Calculated properties

At the HSE06 ΔSCF on r²SCAN geometries level, an O atom (neighbours Zn at 1.89 Å (which has 4 O), Zn at 1.94 Å (4 O), Zn at 2.12 Å (5 O), In at 2.14 Å (5 O)) in a-InGaZnO4 (cooling rate 270 K/ps) (defect-free, quenched sample 4) (remark: not checked against measurements; a learned potential made the glass) shows a core-level O 1s binding-energy shift (relative to its element's mean in the defect-free film) of -0.38 eV.